Calculated properties

Calculations on Ta substituting for Ti in alpha-Ti (P63/mmc) (1 in 36) with GGA-PBE yield a lattice constant a of 2.938 Å, a lattice constant c of 4.663 Å, a mean distance from the doped site to its 12 nearest neighbours of 2.917 Å and a change in volume per atom of 0.186 %.
Calculations on Ag-site Mn (Mn_Ag) in delafossite AgO2Rh (x_Mn = 25%) with GGA-PBE yield a lattice constant a of 3.116 Å, a lattice constant c of 18.54 Å, a mean distance from the doped site to its 2 nearest neighbours of 1.970 Å and a change in volume per atom of -1.049 %.
Calculations on Sb-site Se (Se_Sb) in Al3As2Sb (#8) (site fraction 1/5) with GGA-PBEsol yield a lattice constant a of 7.098 Å, a lattice constant b of 12.34 Å, a lattice constant c of 4.110 Å, a mean distance from the doped site to its 4 nearest neighbours of 2.572 Å and a change in volume per atom of -1.659 %.
Calculations on AsIn3Sb2 (#156) with GGA-PBEsol yield a lattice constant a of 4.512 Å, a lattice constant c of 11.06 Å, a density of 5.646 g/cm³, a mean distance to the nearest neighbour of 2.728 Å and a shortest distance between two atoms of 2.640 Å.